Formula; Space group; Case; Functional; Remark; Result
BeCdSe2(100) slab; Pna21; film thickness 16.8 Å; HISS; -; calculated direct band gap 3.284 eV
LiLuC2O6; R-3; indium replacing lutetium (In(Lu)), 1 in every 4 substituted; MACE-MPA-0 (machine-learned potential); -; substitution energy 5.60 eV
AgAuSn(110) slab; F-43m; film thickness 9.0 Å; rVV10; doubtful; density of states within about 0.2 eV of the Fermi energy 0.298 states/eV per atom
La3ScO6; R-3; -; PBEsol; -; calculated band gap 4.02 eV